r2SCAN meta-GGA predicts that Ti2MoN3 (Immm) (at 12 GPa) has a length of lattice vector a of 2.945 Å, a unit cell dimension b of 4.213 Å, a lattice parameter c of 9.057 Å, a density of 6.906 g cm⁻³, a nearest-neighbor distance averaged over all atoms of 2.078 Å and a shortest N–X distance (X in the first shell) of 2.056 Å.

r2SCAN meta-GGA gives Ta3Co7RuAl (P3m1) a density of 11.53 g cm⁻³, a nearest-neighbor distance averaged over all atoms of 2.482 Å, a length of lattice vector a of 4.735 Å, a lattice parameter c of 8.036 Å and an average nearest-neighbor distance at the 6-coordinate Ru site of 2.490 Å.